DFT (r2SCAN) gives BaIr2Sn2 (I4/mmm, tetragonal) (non-spin-polarized) a formation energy of -0.47 eV/atom. r2SCAN+U predicts that La2NiVO6 (P21/c) has a formation energy of -3.00 eV/atom. DFT (PBE) predicts that Ba3BiN (Pm-3m) has a formation energy of -0.77 eV/atom. DFT (r2SCAN) gives Mn4SiSe2 (I4/mmm, tetragonal) a density of 4.53 g/cm³, an energy above competing phases of 122 meV/atom and a cohesive energy of 3.79 eV/atom. DFT (r2SCAN) gives Fe4Ga (R-3m, rhombohedral) a magnetic moment of 2.01 μB/atom. r2SCAN+rVV10 gives Na2CuAs (P63/mmc, hexagonal) a formation energy of -0.36 eV/atom. DFT (r2SCAN) gives K2GeSi (C2/c, monoclinic) a volume of 31.9 Å³/atom. DFT (PBE) gives CrNbO4 (Pnc2, orthorhombic) a volume of 10.9 Å³/atom. hybrid DFT (HSE06) predicts that Cs2MoCl4 (P4/mmm, tetragonal) has a calculated least direct gap of 3.40 eV, a density of 3.10 g/cm³ and an energy above competing phases of 58 meV/atom. hybrid DFT (HSE06) gives Na6BiH2Br (Fm-3m, cubic) a calculated least direct gap of 1.93 eV. HSEsol gives ScHS (P-6m2, hexagonal) a calculated least direct gap of 1.56 eV, a density of 3.59 g/cm³ and an energy above competing phases of -91 meV/atom. DFT (r2SCAN) predicts that LuCdGa (P63mc, hexagonal) has a shear modulus of 52.9 GPa and a Young's modulus of 129 GPa. DFT (PBEsol) gives Fe5Si3C (P63/mcm) a largest atomic moment of 1.18 μB, a magnetisation of 0.71 T, a size of the spin polarisation at Fermi level of 16 % and a lead of parallel spins over the best other order of 11 meV per magnetic atom. hybrid DFT (HSE06) predicts that PdSnBr6 (R3) has a calculated band gap of 0.79 eV. r2SCAN+rVV10 gives CsNiBr3 (P63/mmc) a shear modulus of 18.4 GPa and a Young's modulus of 45.5 GPa. DFT (r2SCAN) gives AlPaMoO7 (R3m, rhombohedral) a volume of 22.4 Å³/atom. r2SCANh predicts that fluorite-type RhH2 has a density of 8.69 g/cm³. DFT (r2SCAN) gives PdIrSe2 (P42/m, tetragonal) a magnetic moment of 0.00 μB/atom. r2SCAN+U gives CsNi2F6 (Fd-3m, cubic) a magnetisation of 0.27 T, a size of the spin polarisation at Fermi level of 100 % and a lead of parallel spins over the best other order of 43 meV per magnetic atom. DFT (r2SCAN) predicts that GdB2C (Cmmm, orthorhombic) has a volume of 11.8 Å³/atom. HSEsol gives BaHgO2 (P-31m, trigonal) a calculated band gap of 3.29 eV. DFT (r2SCAN) gives Zr2Re3Co (R-3m, rhombohedral) a largest atomic moment of 1.64 μB, a magnetisation of 0.24 T, a size of the spin polarisation at Fermi level of 12 % and a lead of parallel spins over the best other order of 19.9 meV per magnetic atom. r2SCAN+rVV10 gives BaSr2Bi2 (P-3m1) a density of 5.54 g/cm³, an energy above competing phases of 6 meV/atom and a cohesive energy of 3.37 eV/atom. DFT (r2SCAN) gives GdIr4Sn (F-43m, cubic) a largest atomic moment of 7.05 μB, a magnetisation of 0.69 T, a size of the spin polarisation at Fermi level of 55 % and a lead of parallel spins over the best other order of 15 meV per magnetic atom. DFT (PBE) gives Rb2PtS2 (Immm, orthorhombic) a density of 5.24 g/cm³, an energy above competing phases of -74 meV/atom and a cohesive energy of 3.56 eV/atom. DFT (r2SCAN) predicts that Cs2RbAu3As2 (R-3m) has a magnetic moment of 0.00 μB/atom. DFT (PBE) gives α-CrO(OH) (R3m, rhombohedral) a magnetic moment of 0.00 μB/atom. HSEsol gives Tl4CdF6 (C2/m) a formation energy of -1.82 eV/atom. r2SCAN+U predicts that SrNiTeO6 (P6322) (element: Li) has a mean voltage of filling it with Li of 3.56 V and a capacity on filling it with Li of 71 mAh/g. DFT (r2SCAN) predicts that Ta2NiP (Amm2) has a formation energy of -0.73 eV/atom. DFT (r2SCAN) gives NaOsSn4 (I4/mcm) a volume of 22.7 Å³/atom. r2SCAN+rVV10 predicts that RuOF3 (Cmcm) has a formation energy of -1.61 eV/atom.